DFT results

BiSbSe₃ in R3m by PBE+D3(BJ) → ΔH_f -0.33 eV/atom